First-principles data

Ag5Si (Amm2) by DFT (r2SCAN) → formation energy per atom 0.15 eV atom⁻¹
Sc2InS (P63/mmc) by DFT-PBEsol → formation energy per atom -1.26 eV atom⁻¹